First-principles data

We ran HSE06-D3(BJ)//r2SCAN+rVV10 with a CCSD(T) cluster correction on the etch step (*O)SiF3 + H2O(g) → *OH + SiF3(OH)(g) (H2O breaking the last Si-O back bond; once the site has reacted with 2 HF) on α-SiO2 (quartz) (10-10) with 7.6 vicinal Si–OH per nm² (1.31 nm² surface cell) (remark: not checked against measurements) and found that its ΔE_ads prior to reaction (< 0 when bound) is -0.68 eV, its net energy change from isolated reactants to isolated products is 0.18 eV, its energy of the adsorbed products relative to the separated reactants is -0.59 eV and its E_des of the gaseous product is 0.76 eV.